{"compound": "amorphous InGaZnO4 of low density (4.75 g/cm³)", "system": "O atom (bonded to 1 In, 1 Ga and 1 Zn at 1.84 to 2.18 Å), defect-free, quenched sample 5", "method": "LAK on r²SCAN geometries", "remark": "such values missed their lab check; a learned potential made the glass", "quadrupole coupling C_Q of ¹⁷O [MHz]": 4.04}